Simulation summary

GeH4 adsorbed on Ru(0001), with a quarter layer of O in hcp hollows (2×2), coverage 0.99 per nm², reacted: split into GeH3 (on Ru) and H (on Ru), 1 Ge-H bond opened
functional: RPBE
remark: not checked against measurements
E_ads for reactive adsorption from the gas phase (negative if exothermic): -1.03 eV

Mo(NMe2)4 adsorbed on dried amorphous SiO2, with strained, exposed Si and 1.4 free OH per nm², coverage 0.69 per nm², reacted: split into MoC6H18N3 (on O) and C2H6N (on Si), 1 Mo-N bond opened
functional: r²SCAN+rVV10
remark: this method missed its lab check; one small patch, and a learned potential made the glass; the surface is metastable, as it has a lower form; other products may be lower
E_ads for reactive adsorption from the gas phase (negative if exothermic): -2.64 eV

SOCl2/Si(100)-(2×1)-H (one H bonded to each dimer atom), coverage 0.85 per nm², reacted: split into SOCl (on Si) and Cl (on Si), 1 S-Cl bond opened
functional: ωB97M-V//r²SCAN+rVV10
remark: not checked against measurements; other products may be lower
E_ads for reactive adsorption from the gas phase (negative if exothermic): -2.38 eV

CF adsorbed on hydroxylated m-HfO2(-111), 2.3 terminal + 2.3 bridging OH nm⁻², coverage 0.76 per nm², reacted: split into CO (with O from the surface, on Hf) and F (on Hf), 1 C-F bond opened
functional: rev-vdW-DF2//r²SCAN+rVV10
remark: not checked against measurements; other products may be lower
E_ads for reactive adsorption from the gas phase (negative if exothermic): -3.82 eV

trifluoroacetylacetone (enol) adsorbed on Si0.5Ge0.5(100)-(2×1), with one H on each dimer atom, coverage 0.82 per nm², reacted: C5H6O2F3 (with H from the surface, on Si)
functional: HSE06-D3//r²SCAN+rVV10
remark: not checked against measurements; one random arrangement of the alloy; other products may be lower
E_ads for reactive adsorption from the gas phase (negative if exothermic): -1.35 eV

MeSH adsorbed on bare Co(0001), coverage 1.19 per nm², reacted: split into CH3S (on Co) and H (on Co), 1 S-H bond opened
functional: rev-vdW-DF2
remark: the same calculation in r2SCAN+rVV10 missed its lab check; other products may be lower
E_ads for reactive adsorption from the gas phase (negative if exothermic): -2.15 eV

SiMe2(NMe2)2 adsorbed on bare α-Al2O3(0001), coverage 0.73 per nm², reacted: split into SiC4H12N (on Al and O) and C2H6N (on Al), 1 Si-N bond opened
functional: RPBE-D3//r²SCAN+rVV10
remark: not checked against measurements; other products may be lower
E_ads for reactive adsorption from the gas phase (negative if exothermic): -2.53 eV

AlMe2Cl adsorbed on bare GaN(10-10), coverage 1.01 per nm², reacted: split into AlCH3Cl (on Ga and N) and CH3 (on Ga), 1 Al-C bond opened
functional: HSE06-D3//r²SCAN+rVV10
remark: not checked against measurements; counts from the monomer, though the vapour can be largely dimers; other products may be lower
E_ads for reactive adsorption from the gas phase (negative if exothermic): -3.77 eV